Relaxed structures from a DFT study of V on C's site at the coherent twin boundary on (111) in C (Fd-3m)

They can include metastable forms and reference structures, such as a clean host or a free molecule. Learned potentials proposed many of the starting structures, and made any amorphous part.

A guest at one site (C431V, charge +1), relaxed in r2SCAN:
432
Lattice="7.5515 -4.3599 0 0 8.7197 0 0 0 37.0507" pbc="T T T"
V 7.112 4.106 0.153
C 3.78 -2.171 1.519
C 6.295 -2.17 1.525
C 2.533 0.005 1.53
C 5.041 0.007 1.519
C 1.271 2.191 1.53
C 3.786 2.185 1.519
C 6.314 2.171 1.528
C 0.01 4.358 1.519
C 2.527 4.362 1.519
C 5.037 4.383 1.528
C 1.268 6.536 1.525
C 0.091 0.052 1.804
C 5.041 -2.891 2.041
C 3.788 -0.719 2.041
C 6.302 -0.719 2.039
C 2.529 1.46 2.041
C 5.042 1.458 2.038
C 1.271 3.64 2.041
C 3.784 3.637 2.038
C 0.017 5.811 2.041
C 2.529 5.816 2.039
C 1.309 -0.73 2.101
C 0.022 1.498 2.101
C 6.302 3.638 2.09
C 5.046 -2.896 3.589
C 1.299 -0.733 3.63
C 3.792 -0.72 3.589
C 6.305 -0.716 3.589
C 0.015 1.492 3.63
C 2.533 1.462 3.589
C 5.048 1.461 3.586
C 1.273 3.644 3.589
C 3.79 3.641 3.586
C 6.304 3.639 3.622
C 0.015 5.817 3.589
C 2.533 5.818 3.589
C 6.305 -3.616 4.117
C 2.545 -1.453 4.123
C 5.049 -1.444 4.103
C 1.28 0.739 4.119
C 3.79 0.734 4.101
C 6.306 0.735 4.101
C 0.014 2.93 4.123
C 2.531 2.915 4.101
C 5.044 2.912 4.11
C 1.274 5.094 4.103
C 3.789 5.093 4.101
C 0.021 7.268 4.117
C 5.048 -1.445 5.646
C 3.79 0.734 5.645
C 6.306 0.735 5.645
C 2.531 2.915 5.645
C 1.273 5.094 5.646
C 3.789 5.093 5.645
C 6.304 -3.623 5.653
C 2.538 -1.45 5.656
C 1.276 0.736 5.653
C 0.014 2.923 5.656
C 5.046 2.913 5.65
C 0.014 7.271 5.653
C 3.792 -2.175 6.164
C 6.306 -2.169 6.163
C 0.014 0.008 6.162
C 2.534 0.007 6.163
C 5.048 0.008 6.159
C 1.273 2.19 6.163
C 3.788 2.187 6.16
C 6.305 2.186 6.162
C 0.013 4.371 6.164
C 2.531 4.367 6.159
C 5.046 4.367 6.162
C 1.275 6.545 6.163
C 3.79 -2.175 7.701
C 6.305 -2.172 7.7
C 0.012 0.007 7.699
C 2.531 0.007 7.7
C 5.047 0.007 7.698
C 1.271 2.188 7.7
C 3.787 2.186 7.699
C 6.304 2.186 7.699
C 0.012 4.369 7.701
C 2.529 4.367 7.698
C 5.046 4.366 7.699
C 1.271 6.546 7.7
C 5.047 -2.9 8.217
C 1.271 -0.72 8.215
C 3.788 -0.721 8.215
C 6.305 -0.719 8.216
C 0.012 1.46 8.215
C 2.529 1.46 8.216
C 5.046 1.46 8.215
C 1.27 3.641 8.215
C 3.787 3.639 8.215
C 6.304 3.64 8.215
C 0.012 5.82 8.217
C 2.53 5.819 8.216
C 5.045 -2.901 9.779
C 1.269 -0.721 9.778
C 3.786 -0.721 9.778
C 6.303 -0.721 9.778
C 0.01 1.459 9.778
C 2.527 1.459 9.778
C 5.044 1.459 9.778
C 1.269 3.639 9.778
C 3.786 3.639 9.778
C 6.303 3.639 9.778
C 0.01 5.819 9.779
C 2.528 5.818 9.778
C 3.786 -2.175 10.294
C 6.303 -2.174 10.294
C 0.01 0.005 10.294
C 2.527 0.005 10.294
C 5.044 0.005 10.294
C 1.268 2.185 10.294
C 3.785 2.185 10.294
C 6.302 2.185 10.294
C 0.01 4.365 10.294
C 2.527 4.365 10.294
C 5.044 4.365 10.294
C 1.268 6.545 10.294
C 3.784 -2.175 11.832
C 6.301 -2.175 11.832
C 0.008 0.004 11.832
C 2.525 0.004 11.832
C 5.042 0.005 11.832
C 1.267 2.184 11.832
C 3.784 2.184 11.832
C 6.301 2.184 11.832
C 0.008 4.364 11.832
C 2.525 4.364 11.832
C 5.042 4.364 11.832
C 1.267 6.544 11.832
C 6.301 -3.629 12.344
C 2.525 -1.449 12.344
C 5.042 -1.449 12.344
C 1.266 0.731 12.344
C 3.783 0.731 12.344
C 6.301 0.731 12.344
C 0.008 2.911 12.344
C 2.525 2.911 12.344
C 5.042 2.911 12.344
C 1.266 5.091 12.344
C 3.783 5.091 12.344
C 0.008 7.271 12.344
C 6.299 -3.63 13.883
C 2.523 -1.45 13.883
C 5.04 -1.45 13.883
C 1.265 0.73 13.883
C 3.782 0.73 13.883
C 6.299 0.73 13.883
C 0.006 2.91 13.883
C 2.523 2.91 13.883
C 5.04 2.91 13.883
C 1.265 5.09 13.883
C 3.782 5.09 13.883
C 0.006 7.27 13.883
C 5.04 -2.904 14.395
C 1.264 -0.724 14.395
C 3.781 -0.724 14.395
C 6.299 -0.724 14.395
C 0.006 1.456 14.395
C 2.523 1.456 14.395
C 5.04 1.456 14.395
C 1.264 3.636 14.395
C 3.781 3.636 14.395
C 6.299 3.636 14.395
C 0.006 5.816 14.395
C 2.523 5.816 14.395
C 5.039 -2.904 15.934
C 1.263 -0.724 15.934
C 3.78 -0.724 15.934
C 6.297 -0.724 15.934
C 0.004 1.455 15.934
C 2.521 1.455 15.934
C 5.038 1.455 15.934
C 1.263 3.635 15.934
C 3.78 3.635 15.934
C 6.297 3.635 15.934
C 0.004 5.815 15.934
C 2.521 5.815 15.934
C 3.779 -2.178 16.447
C 6.297 -2.178 16.447
C 0.004 0.002 16.447
C 2.521 0.002 16.447
C 5.038 0.002 16.447
C 1.262 2.182 16.447
C 3.779 2.182 16.447
C 6.297 2.182 16.447
C 0.004 4.362 16.447
C 2.521 4.362 16.447
C 5.038 4.362 16.447
C 1.262 6.542 16.447
C 3.778 -2.179 17.985
C 6.295 -2.179 17.985
C 0.002 0.001 17.985
C 2.519 0.001 17.985
C 5.037 0.001 17.985
C 1.261 2.181 17.985
C 3.778 2.181 17.985
C 6.295 2.181 17.985
C 0.002 4.361 17.985
C 2.519 4.361 17.985
C 5.037 4.361 17.985
C 1.261 6.541 17.985
C 6.295 -3.632 18.498
C 2.519 -1.453 18.498
C 5.036 -1.453 18.498
C 1.26 0.727 18.498
C 3.777 0.727 18.498
C 6.295 0.727 18.498
C 0.002 2.907 18.498
C 2.519 2.907 18.498
C 5.036 2.907 18.498
C 1.26 5.087 18.498
C 3.777 5.087 18.498
C 0.002 7.267 18.498
C 6.293 -3.633 20.036
C 2.517 -1.453 20.036
C 5.035 -1.453 20.036
C 1.259 0.727 20.036
C 3.776 0.727 20.036
C 6.293 0.727 20.036
C 0 2.906 20.036
C 2.517 2.906 20.036
C 5.035 2.906 20.036
C 1.259 5.086 20.036
C 3.776 5.086 20.036
C 0 7.266 20.036
C 5.034 -2.907 20.549
C 1.258 -0.727 20.549
C 3.775 -0.727 20.549
C 6.293 -0.727 20.549
C 0 1.453 20.549
C 2.517 1.453 20.549
C 5.034 1.453 20.549
C 1.258 3.633 20.549
C 3.775 3.633 20.549
C 6.293 3.633 20.549
C 0 5.813 20.549
C 2.517 5.813 20.549
C 7.55 -2.908 22.087
C 3.774 -0.728 22.087
C 6.291 -0.728 22.087
C 2.515 1.452 22.087
C 5.033 1.452 22.087
C 7.55 1.452 22.087
C 1.257 3.632 22.087
C 3.774 3.632 22.087
C 6.291 3.632 22.087
C 2.515 5.812 22.087
C 5.033 5.812 22.087
C 1.257 7.992 22.087
C 6.291 -2.181 22.6
C 2.515 -0.002 22.6
C 5.032 -0.002 22.6
C 7.549 -0.002 22.6
C 1.256 2.178 22.6
C 3.773 2.178 22.6
C 6.291 2.178 22.6
C 2.515 4.358 22.6
C 5.032 4.358 22.6
C 7.549 4.358 22.6
C 1.256 6.538 22.6
C 3.773 6.538 22.6
C 6.289 -2.182 24.138
C 2.513 -0.002 24.138
C 5.031 -0.002 24.138
C 7.548 -0.002 24.138
C 1.255 2.178 24.138
C 3.772 2.178 24.138
C 6.289 2.178 24.138
C 2.513 4.357 24.138
C 5.031 4.357 24.138
C 7.548 4.357 24.138
C 1.255 6.537 24.138
C 3.772 6.537 24.138
C 5.03 -1.456 24.651
C 7.547 -1.456 24.651
C 1.254 0.724 24.651
C 3.772 0.724 24.651
C 6.289 0.724 24.651
C 2.513 2.904 24.651
C 5.03 2.904 24.651
C 7.547 2.904 24.651
C 1.254 5.084 24.651
C 3.772 5.084 24.651
C 6.289 5.084 24.651
C 2.513 7.264 24.651
C 5.029 -1.457 26.188
C 7.546 -1.457 26.188
C 1.253 0.723 26.188
C 3.77 0.723 26.188
C 6.287 0.723 26.188
C 2.511 2.903 26.188
C 5.029 2.903 26.189
C 7.546 2.903 26.188
C 1.253 5.083 26.188
C 3.77 5.083 26.188
C 6.287 5.083 26.188
C 2.511 7.263 26.188
C 7.545 -2.911 26.704
C 3.77 -0.73 26.704
C 6.287 -0.73 26.704
C 2.511 1.449 26.704
C 5.028 1.449 26.704
C 7.545 1.449 26.704
C 1.253 3.629 26.704
C 3.77 3.629 26.704
C 6.287 3.629 26.705
C 2.511 5.809 26.704
C 5.028 5.809 26.704
C 1.252 7.989 26.704
C 7.544 -2.912 28.267
C 3.768 -0.731 28.267
C 6.285 -0.732 28.267
C 2.509 1.449 28.268
C 5.026 1.448 28.267
C 7.544 1.448 28.268
C 1.251 3.628 28.267
C 3.768 3.628 28.267
C 6.285 3.628 28.268
C 2.509 5.808 28.267
C 5.026 5.808 28.268
C 1.25 7.989 28.267
C 5.026 -1.458 28.783
C 7.543 -1.459 28.782
C 1.25 0.722 28.783
C 3.767 0.722 28.784
C 6.284 0.721 28.783
C 2.509 2.901 28.784
C 5.026 2.901 28.784
C 7.543 2.902 28.784
C 1.251 5.081 28.783
C 3.767 5.081 28.783
C 6.285 5.081 28.784
C 2.508 7.262 28.782
C 5.024 -1.458 30.32
C 7.542 -1.461 30.318
C 1.249 0.721 30.322
C 3.766 0.721 30.322
C 6.283 0.72 30.321
C 2.508 2.9 30.322
C 5.024 2.9 30.321
C 7.542 2.901 30.322
C 1.249 5.079 30.32
C 3.765 5.081 30.321
C 6.283 5.08 30.322
C 2.506 7.262 30.318
C 6.283 -2.185 30.832
C 2.507 -0.005 30.834
C 5.024 -0.006 30.834
C 7.542 -0.011 30.83
C 1.249 2.173 30.834
C 3.765 2.174 30.836
C 6.282 2.173 30.834
C 2.507 4.353 30.834
C 5.023 4.353 30.834
C 7.542 4.354 30.835
C 1.249 6.533 30.832
C 3.762 6.537 30.83
C 6.28 -2.185 32.37
C 2.506 -0.005 32.374
C 5.022 -0.006 32.375
C 7.541 -0.015 32.365
C 1.249 2.173 32.374
C 3.764 2.173 32.377
C 6.281 2.17 32.372
C 2.506 4.352 32.375
C 5.02 4.354 32.372
C 7.542 4.354 32.376
C 1.248 6.53 32.37
C 3.758 6.538 32.365
C 7.541 -2.91 32.886
C 3.762 -0.73 32.887
C 6.281 -0.735 32.885
C 2.505 1.446 32.892
C 5.022 1.446 32.89
C 7.542 1.431 32.869
C 1.249 3.623 32.887
C 3.763 3.626 32.89
C 6.281 3.626 32.886
C 2.505 5.807 32.885
C 5.01 5.815 32.869
C 1.25 7.986 32.886
C 7.539 -2.905 34.425
C 3.762 -0.726 34.431
C 6.281 -0.735 34.429
C 2.502 1.444 34.437
C 5.021 1.444 34.433
C 7.544 1.416 34.392
C 1.252 3.62 34.431
C 3.762 3.626 34.433
C 6.278 3.625 34.428
C 2.504 5.806 34.429
C 4.998 5.825 34.392
C 1.254 7.982 34.425
C 6.253 -3.604 34.893
C 7.543 -1.457 34.949
C 5.015 -1.446 34.941
C 6.282 0.712 34.938
C 5.024 2.9 34.942
C 1.256 5.066 34.941
C 3.758 5.084 34.938
C 0.005 7.217 34.893
C 2.51 7.261 34.949
C 1.235 0.713 34.96
C 3.759 0.723 34.954
C 2.506 2.894 34.954
C 6.115 -3.441 36.359
C 0.078 7.016 36.359
C 7.547 -1.45 36.498
C 5.006 -1.415 36.498
C 1.251 0.722 36.505
C 3.764 0.729 36.504
C 6.285 0.696 36.49
C 2.513 2.895 36.504
C 5.025 2.901 36.48
C 1.278 5.042 36.498
C 3.746 5.094 36.49
C 2.518 7.261 36.498
C 3.768 -2.17 37.019
C 6.261 -2.118 37.006
C 2.498 -0.006 37.027
C 5.016 0.011 37.018
C 6.291 2.132 37
C 1.244 2.166 37.028
C 3.768 2.175 37.021
C 0.005 4.348 37.019
C 2.517 4.338 37.018
C 4.992 4.382 37
C 1.296 6.481 37.006

A guest at one site (C431V, charge +1, net moment 0.2 μB), relaxed in r2SCAN:
432
Lattice="7.5515 -4.3599 0 0 8.7197 0 0 0 37.0507" pbc="T T T"
C 6.283 -2.177 1.528
C 2.524 0.005 1.528
C 5.034 -0.001 1.523
C 1.267 2.182 1.528
C 3.78 2.182 1.521
C 6.295 2.17 1.529
C 0 4.353 1.521
C 2.517 4.359 1.523
C 5.027 4.365 1.529
C 1.257 6.529 1.528
C 3.771 6.542 1.521
C 7.55 4.358 1.789
C 3.777 -0.727 2.041
C 6.291 -0.727 2.041
C 2.522 1.455 2.041
C 5.034 1.451 2.041
C 1.26 3.633 2.041
C 3.774 3.633 2.041
C 0 5.806 2.042
C 2.517 5.81 2.041
C 5.029 5.815 2.042
C 7.551 -2.886 2.086
C 6.273 3.621 2.089
C 1.277 7.981 2.086
C 3.777 -0.728 3.589
C 6.292 -0.726 3.589
C -0.001 1.474 3.62
C 2.519 1.454 3.588
C 5.033 1.451 3.589
C 1.259 3.634 3.589
C 3.773 3.632 3.589
C 6.273 3.621 3.621
C 0 5.809 3.588
C 2.518 5.811 3.589
C 5.031 5.814 3.588
C 1.277 7.981 3.62
C 5.034 -1.453 4.102
C 1.264 0.729 4.113
C 3.776 0.725 4.102
C 6.292 0.725 4.102
C 0 2.917 4.117
C 2.516 2.906 4.102
C 5.024 2.9 4.118
C 1.259 5.085 4.102
C 3.775 5.085 4.102
C 6.287 5.088 4.113
C 0 7.259 4.113
C 2.527 7.26 4.117
C 5.034 -1.454 5.645
C 1.261 0.727 5.65
C 3.776 0.725 5.645
C 6.292 0.726 5.645
C 2.517 2.906 5.645
C 1.259 5.086 5.645
C 3.775 5.085 5.645
C 6.29 5.087 5.65
C 0 7.263 5.65
C 0 2.912 5.652
C 5.028 2.902 5.652
C 2.522 7.262 5.652
C 6.292 -2.179 6.161
C 2.519 -0.002 6.161
C 5.034 -0.001 6.158
C 1.259 2.181 6.161
C 3.773 2.177 6.162
C 6.291 2.177 6.161
C 0 4.362 6.162
C 2.517 4.359 6.158
C 5.032 4.358 6.161
C 1.26 6.537 6.161
C 3.778 6.537 6.162
C 0 8.719 6.159
C 6.293 -2.18 7.698
C 2.518 -0.001 7.698
C 5.034 -0.001 7.697
C 1.259 2.18 7.698
C 3.774 2.178 7.699
C 6.292 2.178 7.698
C 0 4.361 7.699
C 2.517 4.359 7.697
C 5.033 4.359 7.698
C 1.259 6.538 7.698
C 3.777 6.538 7.699
C 0 8.719 7.697
C 3.776 -0.728 8.214
C 6.293 -0.727 8.214
C 0 1.453 8.214
C 2.517 1.452 8.215
C 5.034 1.452 8.214
C 1.259 3.633 8.214
C 3.775 3.632 8.214
C 6.292 3.632 8.214
C 0 5.813 8.215
C 2.518 5.812 8.214
C 5.035 5.812 8.215
C 1.259 7.992 8.214
C 3.776 -0.728 9.777
C 6.293 -0.727 9.777
C 0 1.452 9.777
C 2.517 1.452 9.778
C 5.034 1.452 9.777
C 1.259 3.633 9.777
C 3.775 3.632 9.777
C 6.293 3.632 9.777
C 0 5.812 9.778
C 2.517 5.812 9.777
C 5.035 5.812 9.778
C 1.259 7.992 9.777
C 3.776 -2.181 10.293
C 6.293 -2.181 10.293
C 0 -0.001 10.293
C 2.517 -0.001 10.293
C 5.034 -0.001 10.293
C 1.259 2.179 10.293
C 3.776 2.179 10.293
C 6.293 2.179 10.293
C 0 4.359 10.293
C 2.517 4.359 10.293
C 5.034 4.359 10.293
C 1.259 6.539 10.293
C 3.776 -2.181 11.831
C 6.293 -2.181 11.831
C 0 -0.001 11.831
C 2.517 -0.001 11.831
C 5.034 -0.001 11.831
C 1.259 2.179 11.831
C 3.776 2.179 11.831
C 6.293 2.179 11.831
C 0 4.359 11.831
C 2.517 4.359 11.831
C 5.034 4.359 11.831
C 1.259 6.539 11.831
C 6.293 -3.634 12.344
C 2.517 -1.454 12.344
C 5.035 -1.454 12.344
C 1.259 0.726 12.344
C 3.776 0.726 12.344
C 6.293 0.726 12.344
C 0 2.906 12.344
C 2.517 2.906 12.344
C 5.035 2.906 12.344
C 1.259 5.086 12.344
C 3.776 5.086 12.344
C 0 7.266 12.344
C 5.034 -1.454 13.882
C 1.259 0.726 13.882
C 3.776 0.726 13.882
C 6.293 0.726 13.882
C 0 2.906 13.882
C 2.517 2.906 13.882
C 5.034 2.906 13.882
C 1.259 5.086 13.882
C 3.776 5.086 13.882
C 6.293 5.086 13.882
C 0 7.266 13.882
C 2.517 7.266 13.882
C 5.035 -2.907 14.395
C 1.259 -0.727 14.395
C 3.776 -0.727 14.395
C 6.293 -0.727 14.395
C 0 1.453 14.395
C 2.518 1.453 14.395
C 5.035 1.453 14.395
C 1.259 3.633 14.395
C 3.776 3.633 14.395
C 6.293 3.633 14.395
C 0 5.813 14.395
C 2.518 5.813 14.395
C 3.776 -0.728 15.934
C 6.293 -0.728 15.934
C 0 1.452 15.934
C 2.517 1.452 15.934
C 5.034 1.452 15.934
C 1.258 3.632 15.934
C 3.776 3.632 15.934
C 6.293 3.632 15.934
C 0 5.812 15.934
C 2.517 5.812 15.934
C 5.034 5.812 15.934
C 1.258 7.992 15.934
C 3.776 -2.18 16.447
C 6.294 -2.18 16.447
C 0.001 0 16.447
C 2.518 0 16.447
C 5.035 0 16.447
C 1.259 2.179 16.447
C 3.776 2.179 16.447
C 6.294 2.179 16.447
C 0.001 4.359 16.447
C 2.518 4.359 16.447
C 5.035 4.359 16.447
C 1.259 6.539 16.447
C 6.293 -2.181 17.985
C 2.517 -0.001 17.985
C 5.034 -0.001 17.985
C 1.258 2.179 17.985
C 3.776 2.179 17.985
C 6.293 2.179 17.985
C 0 4.359 17.985
C 2.517 4.359 17.985
C 5.034 4.359 17.985
C 1.258 6.539 17.985
C 3.776 6.539 17.985
C 0 8.719 17.985
C 6.294 -3.634 18.498
C 2.518 -1.454 18.498
C 5.035 -1.454 18.498
C 1.259 0.726 18.498
C 3.777 0.726 18.498
C 6.294 0.726 18.498
C 0.001 2.906 18.498
C 2.518 2.906 18.498
C 5.035 2.906 18.498
C 1.259 5.086 18.498
C 3.777 5.086 18.498
C 0.001 7.266 18.498
C 5.034 -1.454 20.037
C 1.259 0.726 20.037
C 3.776 0.726 20.037
C 6.293 0.726 20.037
C 0 2.906 20.037
C 2.517 2.906 20.037
C 5.034 2.906 20.037
C 1.259 5.086 20.037
C 3.776 5.086 20.037
C 6.293 5.086 20.037
C 0 7.266 20.037
C 2.517 7.266 20.037
C 5.035 -2.907 20.55
C 1.26 -0.727 20.55
C 3.777 -0.727 20.55
C 6.294 -0.727 20.55
C 0.001 1.453 20.55
C 2.518 1.453 20.55
C 5.035 1.453 20.55
C 1.26 3.633 20.55
C 3.777 3.633 20.55
C 6.294 3.633 20.55
C 0.001 5.813 20.55
C 2.518 5.813 20.55
C 5.035 -2.907 22.088
C 1.259 -0.727 22.088
C 3.776 -0.727 22.088
C 6.293 -0.727 22.088
C 0 1.453 22.088
C 2.517 1.453 22.088
C 5.035 1.453 22.088
C 1.259 3.632 22.088
C 3.776 3.632 22.088
C 6.293 3.632 22.088
C 0 5.812 22.088
C 2.517 5.812 22.088
C 3.777 -2.18 22.601
C 6.294 -2.18 22.601
C 0.001 0 22.601
C 2.518 0 22.601
C 5.035 0 22.601
C 1.259 2.18 22.601
C 3.777 2.18 22.601
C 6.294 2.18 22.601
C 0.001 4.359 22.601
C 2.518 4.359 22.601
C 5.035 4.359 22.601
C 1.259 6.539 22.601
C 3.776 -2.181 24.14
C 6.293 -2.181 24.14
C 0 -0.001 24.14
C 2.518 -0.001 24.14
C 5.035 -0.001 24.14
C 1.259 2.179 24.14
C 3.776 2.179 24.14
C 6.293 2.179 24.14
C 0 4.359 24.14
C 2.518 4.359 24.14
C 5.035 4.359 24.14
C 1.259 6.539 24.14
C 6.294 -3.634 24.653
C 2.518 -1.454 24.653
C 5.035 -1.454 24.653
C 1.259 0.726 24.653
C 3.777 0.726 24.653
C 6.294 0.726 24.653
C 0.001 2.906 24.653
C 2.518 2.906 24.653
C 5.035 2.906 24.653
C 1.259 5.086 24.653
C 3.777 5.086 24.653
C 0.001 7.266 24.653
C 6.294 -3.634 26.19
C 2.518 -1.454 26.19
C 5.035 -1.454 26.19
C 1.259 0.726 26.19
C 3.776 0.726 26.19
C 6.294 0.726 26.19
C 0.001 2.906 26.19
C 2.518 2.906 26.19
C 5.035 2.906 26.19
C 1.259 5.086 26.19
C 3.776 5.086 26.19
C 0.001 7.266 26.19
C 5.035 -2.907 26.707
C 1.259 -0.727 26.706
C 3.777 -0.727 26.706
C 6.294 -0.727 26.706
C 0.001 1.453 26.706
C 2.518 1.453 26.707
C 5.035 1.453 26.706
C 1.259 3.633 26.706
C 3.777 3.633 26.706
C 6.294 3.633 26.706
C 0.001 5.813 26.707
C 2.518 5.813 26.706
C 5.035 -2.907 28.27
C 1.259 -0.727 28.269
C 3.776 -0.727 28.269
C 6.294 -0.727 28.269
C 0.001 1.453 28.269
C 2.518 1.453 28.27
C 5.035 1.453 28.269
C 1.259 3.633 28.269
C 3.777 3.633 28.269
C 6.294 3.633 28.269
C 0.001 5.813 28.27
C 2.518 5.813 28.269
C 6.294 -3.634 28.786
C 2.517 -1.453 28.785
C 5.035 -1.453 28.786
C 1.259 0.726 28.786
C 3.777 0.726 28.785
C 6.294 0.726 28.786
C 0.001 2.905 28.785
C 2.518 2.906 28.785
C 5.036 2.907 28.785
C 1.26 5.086 28.786
C 3.776 5.086 28.786
C 0.001 7.266 28.786
C 6.294 -3.634 30.324
C 2.517 -1.453 30.321
C 5.035 -1.453 30.323
C 1.26 0.726 30.324
C 3.777 0.727 30.323
C 6.294 0.725 30.323
C 0.001 2.905 30.321
C 2.519 2.907 30.323
C 5.036 2.907 30.321
C 1.26 5.085 30.323
C 3.776 5.087 30.323
C 0.001 7.266 30.324
C 3.774 -2.179 30.834
C 6.294 -2.18 30.836
C 0.001 0 30.839
C 2.518 0 30.836
C 5.035 0 30.837
C 1.26 2.18 30.836
C 3.78 2.181 30.834
C 6.294 2.179 30.836
C 0.001 4.356 30.834
C 2.518 4.36 30.837
C 5.035 4.36 30.836
C 1.26 6.539 30.836
C 3.772 -2.177 32.371
C 6.292 -2.179 32.375
C 0.001 0 32.38
C 2.521 0.001 32.374
C 5.035 0 32.377
C 1.262 2.181 32.374
C 3.782 2.183 32.37
C 6.294 2.177 32.375
C 0.001 4.354 32.371
C 2.518 4.36 32.377
C 5.033 4.361 32.375
C 1.26 6.537 32.375
C 5.025 -2.901 32.878
C 1.262 -0.728 32.89
C 3.776 -0.725 32.89
C 6.293 -0.729 32.89
C 0.001 1.455 32.89
C 2.529 1.459 32.878
C 5.037 1.453 32.89
C 1.261 3.631 32.89
C 3.778 3.635 32.89
C 6.292 3.632 32.891
C 0.001 5.801 32.878
C 2.516 5.813 32.89
C 5.015 -2.895 34.407
C 1.268 -0.731 34.431
C 3.777 -0.723 34.433
C 6.291 -0.729 34.434
C 0.001 1.463 34.431
C 2.539 1.465 34.406
C 5.039 1.452 34.434
C 1.263 3.631 34.433
C 3.777 3.636 34.434
C 6.286 3.628 34.432
C 0.001 5.789 34.407
C 2.515 5.811 34.434
C 6.265 -3.616 34.919
C 5.029 -1.447 34.948
C 1.29 0.744 34.917
C 3.785 0.729 34.947
C 6.292 0.718 34.948
C 2.525 2.912 34.947
C 1.262 5.077 34.948
C 3.769 5.089 34.948
C 0.002 7.233 34.919
C 2.52 -1.455 34.951
C 0.001 2.909 34.951
C 5.033 2.905 34.952
C 6.092 -3.515 36.415
C 1.461 0.843 36.412
C 0.003 7.032 36.415
C 5.014 -1.428 36.502
C 3.807 0.732 36.502
C 6.283 0.697 36.503
C 0 2.91 36.497
C 2.538 2.93 36.502
C 5.033 2.905 36.497
C 1.271 5.055 36.502
C 3.746 5.091 36.503
C 2.521 7.263 36.497
C 3.769 -2.176 37.022
C 6.263 -2.145 37.016
V 0.001 0 37.044
C 2.56 0.007 37.016
C 5.034 0 37.021
C 6.279 2.138 37.017
C 1.287 2.212 37.016
C 3.784 2.184 37.022
C 0.001 4.351 37.022
C 2.518 4.358 37.021
C 4.992 4.367 37.017
C 1.275 6.495 37.016
